First-principles data

At the SCAN+rVV10 level, a (0001)-oriented surface of hexagonal CrRh2 [P63/mmc, no. 194] (19.1 Å thick layer) shows a work function of 4.58 eV.
According to r²SCAN+SOC, a (10-11)-oriented surface of hexagonal BaSi2 [P6/mmm, no. 191] (11.6 Å thick layer) has a work function of 3.00 eV.